At the MS2 level, a sheet of TiBr3 (-0.75% biaxial strain in its plane) shows a net moment of 0.25 μB per atom.